crystal  space group  system  theory  result
Nb2CuAl  I4/mmm  -  MS-B86bl  average DOS within approximately ±0.2 eV of the Fermi level 0.525 states/eV per atom; mean carrier speed at the Fermi energy 4.848 10⁵ m/s
V4C3  Cmmm  -  vdW-DF3-opt1  average DOS within approximately ±0.2 eV of the Fermi level 0.590 states/eV per atom
Ti3Ru  Immm  (001) biaxial strain, ε = +2%  DFT (LDA)  average DOS within approximately ±0.2 eV of the Fermi level 1.176 states/eV per atom; mean carrier speed at the Fermi energy 2.507 10⁵ m/s
Zr3MnO  Pm-3m  ε_[110] = -1%, uniaxial  DFT (r2SCAN)  average DOS within approximately ±0.2 eV of the Fermi level 0.713 states/eV per atom; spin polarisation in the vicinity of the Fermi level -31.56 %; largest on-site spin moment 4.095 μ_B; E_strain 0.836 meV/atom; stress along the uniaxial loading direction (positive for tension) -1.477 GPa